wz-AlN:Ca,Ge with 16.7% Ca and 16.7% Ge as percentages of all cation sites, zero pressure, one Al$_{32}$Ca$_{8}$Ge$_{8}$N$_{48}$ SQS by DFT (PBEsol) (remark: the same calculation in r2SCAN+rVV10 missed its lab check) => optical permittivity perpendicular to c 5.13, optical permittivity along c 5.29
wz-AlN:In,La with 12.5% In and 12.5% La as percentages of all cation sites, zero pressure, one Al$_{36}$In$_{6}$La$_{6}$N$_{48}$ SQS by DFT (LDA) (remark: the same calculation in r2SCAN+rVV10 missed its lab check) => optical permittivity perpendicular to c 5.64, optical permittivity along c 5.81
wz-GaN:Ca,Ti with 25% Ca and 25% Ti as percentages of all cation sites, zero pressure, one Ga$_{24}$Ca$_{12}$Ti$_{12}$N$_{48}$ SQS by DFT (r2SCAN) (remark: the same calculation in r2SCAN+rVV10 missed its lab check) => optical permittivity perpendicular to c 6.07, optical permittivity along c 6.12
wurtzite AlN with B on 8.33% of the cation sites, with the dopants confined to every second basal plane, stress-free, Al44B4N48 cell by hybrid DFT (HSE06) (remark: the same calculation in r2SCAN+rVV10 missed its lab check) => optical permittivity perpendicular to c 4.20, optical permittivity along c 4.37
wurtzite ZnO with Be on 4.17% of the cation sites, stress-free, one quasi-random Zn46Be2O48 cell by DFT (LDA) (remark: the same calculation in r2SCAN+rVV10 missed its lab check) => optical permittivity perpendicular to c 4.84, optical permittivity along c 4.92
wurtzite Al$_{0.75}$Sc$_{0.25}$N doped with Ge (6.25% of cation sites), charge-compensated by cation vacancies (2.08% of cation sites), zero pressure, one Al$_{32}$Sc$_{12}$Ge$_{3}$N$_{48}$ SQS by hybrid DFT (HSE06) (remark: the same calculation in r2SCAN+rVV10 missed its lab check) => optical permittivity perpendicular to c 4.66, optical permittivity along c 4.84
wz-AlN:Zn,Ti with 8.33% Zn and 8.33% Ti as percentages of all cation sites, (0001) film, biaxial strain ε = +3%, one quasi-random cation arrangement in an Al$_{40}$Zn$_{4}$Ti$_{4}$N$_{48}$ cell by DFT (PBEsol) (remark: the same calculation in r2SCAN+rVV10 missed its lab check) => optical permittivity perpendicular to c 5.23, optical permittivity along c 5.69
wurtzite-structure GaN with 8.33% of its cation sites occupied by B, (0001) film, biaxial strain ε = -1%, one quasi-random cation arrangement in a Ga$_{44}$B$_{4}$N$_{48}$ cell by DFT (r2SCAN) (remark: the same calculation in r2SCAN+rVV10 missed its lab check) => optical permittivity perpendicular to c 5.29, optical permittivity along c 5.55